First-principles data

atomic H adsorbed on Al-terminated RuAl(100) precovered with 1.9 dmbd per nm², 1.61 nm² cell, dmbd: 2,3-dimethylbutadiene | rev-vdW-DF2 | shortest bond from adsorbate H to surface Ru 1.63 Å